Calculated properties

N_Se substitutional impurity in unsupported Janus monolayer MoSSe with 2H structure was studied in rev-vdW-DF2 (remark: such values missed their lab check), where its ε(+/0) − E$_v$ equals -0.10 eV, its E$_c$ − ε(+/0) equals 1.72 eV, its ε(+1/0) vs. vacuum equals -5.96 eV, its ε(0/−) − E$_v$ equals 0.79 eV, its E$_c$ − ε(0/−) equals 0.83 eV and its ε(0/-1) vs. vacuum equals -5.07 eV.

An O atom (bonded to 1 In and 2 Ga at 1.83 to 2.17 Å) in amorphous In-Ga-Zn-O (In:Ga:Zn = 2:2:1) (defect-free, quenched sample 8) was studied in r2SCAN with semicore states (remark: such values missed their lab check; a learned potential made the glass), where its ¹⁷O quadrupole coupling constant (C_Q) equals 5.28 MHz.

Within DFT-r2SCAN, elemental rhodium (space group Fm$\bar{3}$m) (in hydrostatic tension) (remark: run without spin, though a magnetic state lies lower at the highest stress) is found to have a strain energy at 0.8% mean linear strain of 6.6 meV per atom, a strain energy at 2% mean linear strain of 39.7 meV per atom, a strain energy at 4% mean linear strain of 146.9 meV per atom, a strain energy at 6% mean linear strain of 305.5 meV per atom and a strain energy at 8% mean linear strain of 502.4 meV per atom.

Within DD-r2SCAN, a substitutional Ni dopant in carbon (space group Fd$\bar{3}$m) (in its lowest form at each charge) is found to have a relaxation volume in charge state -1 with the Fermi level at the valence band maximum of 8.9 Å^3, a V$_{rel}$ (q = -1, E$_F$ = CBM) of 8.0 Å^3, a strain derivative of the defect formation energy, dE_f/dε, for biaxial tension in the (001) plane, q = -1, E$_F$ at the VBM of -466 meV/% and a strain sensitivity of the charged-state formation energy at the VBM, q = -1, uniaxial tensile stress along [110], signed per unit tensile strain of -230 meV/%.